Co4Pt (I4/m, tetragonal), (110) surface, 12.0 Å film / PBEsol+DMFT / largest persistent d-electron local moment in the paramagnet 1.657 μ_B / maximum short-time (τ = 0) d-shell moment 1.906 μ_B / effective mass enhancement 3.250
NbO2 (P-1, triclinic), (010) surface, 8.6 Å film / PBEsol+DMFT / largest persistent d-electron local moment in the paramagnet 0.080 μ_B / maximum short-time (τ = 0) d-shell moment 1.466 μ_B
wurtz-stannite Ag2CdSiS4, Ni incorporated on the Cd sublattice (Ni_Cd), 1 in 4 / PBEsol+DMFT / largest persistent d-electron local moment in the paramagnet 0.863 μ_B / maximum short-time (τ = 0) d-shell moment 1.024 μ_B
beta-FeSi2 / PBEsol+DMFT / largest persistent d-electron local moment in the paramagnet 0.027 μ_B / maximum short-time (τ = 0) d-shell moment 1.554 μ_B
WCo2Ni (I-4m2, tetragonal), neutral Ni on the Co site (Ni_Co) (site 2 of 2), 36-atom cell / PBEsol+DMFT / largest persistent d-electron local moment in the paramagnet 0.414 μ_B / maximum short-time (τ = 0) d-shell moment 1.493 μ_B
V2SnO6 (P-31m, trigonal), (11-20) surface, 9.7 Å film / PBEsol+DMFT / largest persistent d-electron local moment in the paramagnet 0.738 μ_B / maximum short-time (τ = 0) d-shell moment 1.609 μ_B
Mn2Co4AlGe (R-3m, rhombohedral) / PBEsol+DMFT / largest persistent d-electron local moment in the paramagnet 3.304 μ_B / maximum short-time (τ = 0) d-shell moment 3.507 μ_B
Ni3Sb (Pm-3n, cubic), neutral Ni-site vacancy (V_Ni), 32-atom cell / PBEsol+DMFT / largest persistent d-electron local moment in the paramagnet 0.137 μ_B / maximum short-time (τ = 0) d-shell moment 0.986 μ_B
VW5N6 (P-6m2), neutral W vacancy (site 2 of 3), 48-atom cell / PBEsol+DMFT / largest persistent d-electron local moment in the paramagnet 0.150 μ_B / maximum short-time (τ = 0) d-shell moment 1.734 μ_B
Ta2MoCrN4 (P-6m2, hexagonal) / PBEsol+DMFT / largest persistent d-electron local moment in the paramagnet 0.729 μ_B / maximum short-time (τ = 0) d-shell moment 2.047 μ_B
MgVO3 (Cmcm, orthorhombic), Zn incorporated on the vanadium sublattice (Zn_V), 8.33% Zn / PBEsol+DMFT / largest persistent d-electron local moment in the paramagnet 1.016 μ_B / maximum short-time (τ = 0) d-shell moment 1.608 μ_B
TiAu2Al, thin film exposing the (110) face, about 9 Å thick, with Ga for the outermost Al / PBEsol+DMFT / largest persistent d-electron local moment in the paramagnet 0.840 μ_B / maximum short-time (τ = 0) d-shell moment 1.787 μ_B / effective mass enhancement 1.671
Ti6As2O (C2/m, monoclinic) / PBEsol+DMFT / largest persistent d-electron local moment in the paramagnet 0.213 μ_B / maximum short-time (τ = 0) d-shell moment 1.669 μ_B / effective mass enhancement 1.263
LuVNO (P4/mmm, tetragonal) / PBEsol+DMFT / largest persistent d-electron local moment in the paramagnet 2.814 μ_B / maximum short-time (τ = 0) d-shell moment 2.923 μ_B
ThCr2Si2-type ErFe2Ge2 (I4/mmm), (100) surface, 3.9 Å film / PBEsol+DMFT / largest persistent d-electron local moment in the paramagnet 1.332 μ_B / maximum short-time (τ = 0) d-shell moment 2.115 μ_B / effective mass enhancement 3.045
NbW3S5Te3 (P3m1, trigonal), P incorporated on the S sublattice (P_S) (site 3 of 5), 1 in 15 / PBEsol+DMFT / largest persistent d-electron local moment in the paramagnet 0.302 μ_B / maximum short-time (τ = 0) d-shell moment 1.728 μ_B